Calculated properties

r2SCAN+rVV10 predicts that RbCu2As4 (space group Cmce) has a net magnetization of 0.00 μB per atom.
r2SCAN with spin-orbit coupling predicts that Rb4BiSnI3 (space group R3m) has a VBM spin splitting (r2SCAN) of 86 meV, a r2SCAN spin splitting at the conduction band minimum of 16 meV, a Rashba parameter at the conduction band minimum (r2SCAN) of 1.07 eV Å, a proportion of conduction band edge spin polarization along one axis, r2SCAN meta-GGA of 50 % and a r²SCAN-calculated overall uniaxial share of spin polarisation at the conduction band edge of 50 %.
DFT-r2SCAN gives BaPt4Ge4 (space group P42/nmc) (no spin) a density ρ of 11.54 g/cm^3, an E_coh per atom of 5.09 eV per atom and a density of states at the Fermi level of 0.41 per eV per atom.
r2SCAN+D4 gives C2O2N2S2 (space group C2/c) a net magnetization of 0.00 μB per atom.
r2SCAN+rVV10 predicts that Tl3SrBr5 (space group P41) has a formation energy of -1.44 eV per atom.
Measurements on SrSc2O4 (Pnma) find a density of 4.59 g/cm³. r2SCAN+U gives strontium scandate (space group Cmcm) a density ρ of 4.56 g/cm^3 and a signed distance to the hull of all other phases (positive above) of 31 meV per atom.
DFT-r2SCAN gives HfPtGe (space group Pnma) a shear modulus G of 87 GPa and an elastic modulus of 227 GPa.
r2SCAN+rVV10 predicts that KSnP (space group P63mc) has a volume of 29.3 Å^3/atom.